Crystal & System & Method & Remark & Result \\
\hline
wurtzite AlN co-doped with Zn (8.33% of cation sites) and Ta (4.17% of cation sites) & stress-free, single Al$_{42}$Zn$_{4}$Ta$_{2}$N$_{48}$ special quasirandom structure, lowest-barrier path found without constraints for polarization reversal in 48 formula units & r²SCAN+rVV10 & - & transition-state cell volume normalized per cation site 21.69 Å3; saddle-point c/a ratio 1.618; theoretical E$_{gap}$ (at the transition state) 2.91 eV \\
gaseous CH2FCHF2 & name: 1,1,2-trifluoroethane & ωB97X-D3(BJ) & - & ZPVE 1.468 eV; lowest harmonic vibrational frequency 117 cm⁻¹; highest harmonic vibrational frequency 3156 cm⁻¹ \\
atomic O adsorbed on Al/Sc-terminated Al3Sc(111) & - & rev-vdW-DF2 & - & q$_{Bader}$(ads) -1.65 e; adsorbate-induced work function change, one adsorbate per 1.16 nm² 0.00 eV; highest unscaled harmonic adsorbate frequency ω$_{max}$ 466 cm⁻¹ \\
gas-phase dissociative ionization e⁻ + AlH(SMe) → AlH + SMe⁺ + 2 e⁻ & - & r²SCAN-D4//ωB97X-D3(BJ) & not checked against measurements & thermochemical reaction threshold ΔE(0 K) 11.74 eV \\
a-InGaZnO$_{4}$ (cooling rate 270 K/ps) & In atom (bonded to 6 O at 2.09 to 2.34 Å), sample 6, generated by quenching, no defect introduced & HSE06 on r²SCAN geometries & such values missed their lab check, which had only other elements; a learned potential made the glass & quadrupole coupling constant C_Q of ¹¹⁵In 275 MHz \\
Si(100)-(2×1):H with one H on each dimer atom & etch step H2O2(g) → H2O (near the surface, with no covalent bond to it) + O (on its neighbour Si and the site's own Si), with the surface's Si-Si (the named bond) parted (the first reaction of H2O2 near the Si-Si back bond of (*Si)2(*SiH)SiF), surface area of 1.18 nm² per cell & r²SCAN+rVV10 & this method missed its lab check on barriers; another bond may react more easily & E$_{a}$ from the adsorbed state 0.60 eV; TS energy relative to separated reactants 0.19 eV; E$_{b}$,rev 5.53 eV; E$_{a}$,overall (largest rise from any state to a later one) 0.60 eV \\
Rh(111) (clean surface) & Cl atom (bonded to Mo, and to Rh of the surface) of intact adsorbed MoO2Cl2, surface coverage 1.01 nm⁻² & PBEsol ΔSCF on r²SCAN+rVV10 geometries & its lab check passed, but had no case like this; at best metastable, as a reacted form is lower & Fermi-referenced Cl 2p3/2 XPS binding energy calibrated to a single measured peak 198.64 eV \\
clean RuAl(110) surface & F atom (in F4W; bonded to W, and to Al of the surface) of reacted WF6 (split into F4W (on Al and Ru) and 2 × F (on Al and Ru)), surface coverage 1.00 nm⁻² & PBEsol ΔSCF on r²SCAN+rVV10 geometries & not checked against measurements; other products may be lower & F 1s core-electron binding energy shift (ΔCEBE) relative to F bound to W in an isolated WF$_{6}$ molecule once the adsorbate-free substrate's work function is added -3.33 eV \\